crystal  symmetry  system  method  remark  calculated band-gap energy [eV]
GeSn<sub>2</sub>N<sub>4</sub>  Pm  -  HSE06@PBE  -  1.66
PbBaH<sub>6</sub>  R-3m  -  SCAN  doubtful: so small a gap may close between the k-points  0.05
Ge2STe  Cm  -2% biaxial strain in the (100) plane  GW (G₀W₀@PBE)  -  0.28
Ti<sub>2</sub>HfPb<sub>3</sub>O<sub>9</sub>  P4/mmm  -  PBE0  -  3.57